First-principles data

When FeNiSiP (space group P21/m) is calculated with r2SCAN, the computed E<sub>gap</sub> is 0.0 eV.
When InNbF6 (space group Fm-3m) is calculated with PBE, the calculated density is 2.50 g cm⁻³, the E<sub>hull</sub> (compound itself excluded from the hull) is -89 meV per atom and the energy of cohesion is 4.88 eV/atom.
When Cs<sub>2</sub>Be<sub>2</sub>(SO<sub>4</sub>)<sub>3</sub> (space group Imm2) is calculated with r2SCAN, the magnetic moment is 0.0 μB/atom.
We ran r2SCAN on Sr2NiIr3 (space group P63/mmc) and found that its mean atomic volume is 19 Å^3/atom.
When Sc<sub>4</sub>CSb<sub>2</sub> (space group I4/mmm) is calculated with r2SCAN, the magnetic moment is 0.2 μB/atom.
We ran r2SCAN on ZnTiF6 (space group R-3) and found that its calculated density is 3.65 g cm⁻³, its E<sub>hull</sub> (compound itself excluded from the hull) is -49 meV per atom and its energy of cohesion is 4.71 eV/atom.
When tetragonal CsN<sub>3</sub> is calculated with r2SCAN, the mean atomic volume is 22 Å^3/atom.
When CePtSi (space group I4<sub>1</sub>md) is calculated with r2SCAN (remark: the magnetic order is undecided), the maximum local magnetic moment is 0.86 μB, the magnetic polarization J is 0.00 T, the absolute DOS spin polarization at E<sub>F</sub> is 0.0 % and the energetic preference for ferromagnetism over the lowest-lying alternative ordering is -1 meV per magnetic atom.
When VN (space group I41md) is calculated with r2SCAN, the E<sub>f</sub> is -1.3 eV/atom. Measurements on VN (Fm-3m) find a formation enthalpy of -217.2 kJ/mol (298 K).
When YO(OH) (space group Cmc21) is calculated with r²SCAN+rVV10, the calculated density is 3.95 g cm⁻³, the E<sub>hull</sub> (compound itself excluded from the hull) is 59 meV per atom and the energy of cohesion is 5.95 eV/atom.
When K3Cr4F12 (space group Amm2) is calculated with r²SCAN+U, the calculated density is 3.38 g cm⁻³ and the Fermi-level density of states is 0.091 per eV per atom.
When Li<sub>2</sub>NiF<sub>6</sub> (space group P4<sub>2</sub>/mnm) is calculated with r²SCAN+U, the calculated density is 3.50 g cm⁻³ and the E<sub>hull</sub> (compound itself excluded from the hull) is 9 meV per atom.